DFT results

crystal, space group, case, functional, H–O bond length at the defect [Å], H...O separation between the hydrogen of the defect and the closest acceptor it points towards [Å], oxygen–oxygen bond distance in the defect centre [Å]
ordered Hf0.5Zr0.5O2, Pc, "O–H defect pair (O_{i}–H_{i}), polar orthorhombic phase, Hf and Zr in alternate (001) planes, charge +1, at a 3-fold site of O, C1 symmetry", RPBE at r²SCAN's lattice, 0.977, 2.096, 1.458